According to DFT (r2SCAN), the lanthanum nickel iridium germanide La2NiIr3Ge4 (P-4m2) has a states at Fermi level with spin-orbit coupling of 0.53 per eV per atom.
At the DFT (r2SCAN) level, the radium platinum scandium oxide Ra2PtScO6 (Fm-3m) shows a states at Fermi level with spin-orbit coupling of 0.56 per eV per atom.